First-principles data

compound; symmetry; case; functional; remark; relaxation volume (charge +1, Fermi level at the valence band top) [Å³]; relaxation volume (charge +1, Fermi level at the conduction band bottom) [Å³]; slope of the formation energy with tensile biaxial strain in the (001) plane (charge +1, Fermi level at the valence band top) [meV/%]; slope of the formation energy with tensile strain under uniaxial stress along [100] (charge +1, Fermi level at the valence band top) [meV/%]
rhombohedral lanthanum aluminum oxide; R-3c; Ti substituting for Al, in its lowest form at each charge; hybrid DFT (HSE06); "rough, as the host's stress is far from linear; not checked against measurements"; 5.4; 3.9; -111; -24